Simulation summary

Crystal & Space group & System & Functional & Remark & Result \\
\hline
magnesium palladium antimonide (MgPd$_{2}$Sb) & Fm$\bar{3}$m & (110) surface plane, 6.8 Å film & LDA & doubtful: it includes the strain energy of another functional's geometry & γ$_{surf}$ 1.02 J m⁻² \\
aluminum bismuth oxide (AlBiO$_{4}$) & Cmmm & (100) surface plane, 9.7 Å film & HISS+SOC & - & work function Φ 8.00 eV \\
intermetallic Ta$_{5}$Mo$_{3}$ & P4/mmm & - & r²SCAN & - & cell length a 3.233 Å; cell length c 13.00 Å \\
scandium carbide (Sc$_{8}$C$_{5}$) & C2/m & V$_\text{Sc}^{0}$ (site 3 of 3), 26-atom cell, Sc-rich & r²SCAN & - & ΔE$_{f}$ 4.37 eV \\
intermetallic Rh$_{3}$Ni$_{3}$Cu$_{2}$Al$_{8}$ & P4/mmm & - & GGA-PBEsol & - & N(E) within ~0.4 eV of E$_{F}$ 0.386 states/eV per atom \\
cesium silver oxide (CsAgO) & I4/mmm & Cu$_\text{i}^{0}$, 36-atom cell & r2SCAN+rVV10 & - & net magnetic moment of the simulation cell (spin only) 1 μB; maximum site-projected spin moment 0.185 μB \\
intermetallic BaMg$_{2}$LaCo & P4/mmm & - & r²SCAN & - & cell length a 5.343 Å; cell length c 4.996 Å \\
NbIr & Pmma & (100) surface, 20.5 Å film & GGA-PBEsol & - & work function Φ 4.37 eV \\